DFT results

| Formula | Symmetry | System | Method | V/N [Å^3/atom] |
|---|---|---|---|---|
| SrMgAu2Sn | I-4m2 | - | HISS | 24.4 |
| Cu2SrTe2 | I4/mmm, #139 | uniaxial strain ∥ [100]: -2.4% | HSE06 | 24.4 |